DFT results

hexagonal Fe3Sn, +1.2% biaxial strain in the (0001) plane by PBEsol => calculated band gap 0.00 eV
Ge2 Hf1 O8 Ti1 in Cmm2, No. 35 by LAK => calculated band gap 2.40 eV